r²SCAN run on In₈Sn(001) in I4/mmm, 7.5 Å thick finished: surface energy per unit area = 0.31 J m-2
HSE run on AuGa(11-20) in P6₃/mmc, 9.6 Å thick (remark: doubtful: it includes the strain energy of another functional's geometry) finished: surface energy per unit area = 0.86 J m-2
r²SCAN run on Hf₂ZnC(11-20) in R-3m, 6.5 Å thick finished: surface energy per unit area = 2.41 J m-2
HISS run on MnFeGe(100) in Pnma, 12.8 Å thick (remark: doubtful: it includes the strain energy of another functional's geometry) finished: surface energy per unit area = 1.43 J m-2
EAM (force field) run on Cu₆Al(0001) in R-3m, 14.3 Å thick finished: surface energy per unit area = 1.50 J m-2
TM run on ScSeS(001) in C2/m, 20.2 Å thick (remark: doubtful: it includes the strain energy of another functional's geometry) finished: surface energy per unit area = 0.45 J m-2
PET-OMAD-S (machine-learned potential) run on RuO₂(100) in P4₂/mnm, 4.5 Å thick finished: surface energy per unit area = 1.81 J m-2
PET-OMAD-S (machine-learned potential) run on Ba₄AgGe(001) in C2/c, 12.3 Å thick finished: surface energy per unit area = 0.31 J m-2
HSE run on Pb₄SnSe₄Te(010) in Cm, 6.5 Å thick finished: surface energy per unit area = 0.39 J m-2
r²SCAN run on IrCo7Ni2 in C2/m, (100) surface, 6.2 Å film (remark: doubtful: it includes the strain energy of another functional's geometry) finished: surface energy per unit area = 2.55 J m-2
AM05 run on Ag₂Cu₃Al₈(110) in Cmmm, 6.8 Å thick (remark: doubtful: it includes the strain energy of another functional's geometry) finished: surface energy per unit area = 1.22 J m-2
LDA run on MnCoPt₂Ni₂(110) in P2/m, 13.7 Å thick (remark: doubtful: it includes the strain energy of another functional's geometry) finished: surface energy per unit area = 2.84 J m-2
HSE run on Zr₃Se(100) in I-4, 11.0 Å thick (remark: doubtful: it includes the strain energy of another functional's geometry) finished: surface energy per unit area = 1.74 J m-2
HSE run on Na₃Tl₂Br₅(100) in C2/m, 6.3 Å thick finished: surface energy per unit area = 0.19 J m-2
HSE run on NbFe₄Pt₅(101) in P4/mmm, 10.8 Å thick (remark: doubtful: it includes the strain energy of another functional's geometry) finished: surface energy per unit area = 2.03 J m-2
SOGGA run on Hf₆N₅(110) in C2/m, 9.1 Å thick (remark: doubtful: it includes the strain energy of another functional's geometry) finished: surface energy per unit area = 2.65 J m-2